We ran PBEsol ΔSCF on r2SCAN+rVV10 geometries on a C atom (in C4H10OSi; bonded to 2 H and 2 C) of the adsorbed product of the step O-H* + O-Si(nPr)(OMe)2* → (O)2Si(nPr)(OMe)* + MeOH (earlier: Si(nPr)(OMe)3 binds at O-H and loses OMe as MeOH) on amorphous SiO2 with 4.1 OH per nm² (coverage 0.69 per nm²) (remark: its lab check passed, but had no case like this; one small patch, and a learned potential made the glass; the surface is metastable, as it has a lower form; the product may have lower forms) and found that its C 1s XPS peak position on a binding-energy scale zeroed at the adsorbate-free surface's vacuum level and calibrated with one measured line is 290.84 eV.